Calculated properties

| compound | symmetry | theory | remark | theoretical band gap [eV] |
|---|---|---|---|---|
| Na2 O6 Os1 Sn1 | No. 14 | r2SCANh | - | 0.74 |
| Ag2 Cs2 Pa1 Te4 | No. 21 | HSE06 | - | 2.41 |
| Pd1 Si6 | No. 11 | r2SCAN | - | 0.00 |
| N4 Tb1 Ti1 V1 | No. 62 | r2SCAN | 4f levels left out | 0.84 |